{"compound": "B5N4As", "space_group": "I-4", "method": "DFT (LDA)", "volume [Å³/atom]": 7}
{"compound": "TaMoAu2", "space_group": "Cmmm", "system": "in the TaMoIr2 lattice", "method": "DFT-PBEsol", "density of states within about 0.2 eV of the Fermi level [states/eV per atom]": 0.912, "mean Fermi velocity [10⁵ m/s]": 3.706, "Drude plasma energy (mean over directions) [eV]": 5.724, "resistivity times mean free path, ρλ (mean over directions) [10⁻¹⁶ Ω m²]": 7.441}